First-principles data

diamond-cubic germanium, C-vacancy complex (V(Ge)–C(Ge)), net spin moment: 2 μB for charge -2, 1 μB for charge -3; hybrid DFT (HSE06) (remark: the spin is unsure; less sure for a partly filled level; depends on the cell's size); transition level above valence band (-2/-3): 0.61 eV; transition level below conduction band (-2/-3): 0.18 eV
alpha-aluminum(III) oxide in R-3c, Gd replacing Al (Gd(Al)); hybrid DFT (HSE06) (remark: a charge may not be stable; the carriers may be the host's own; the host's gap may be too narrow; 4f levels left out); transition level above valence band (+2/+1): 0.37 eV; transition level below conduction band (+2/+1): 7.74 eV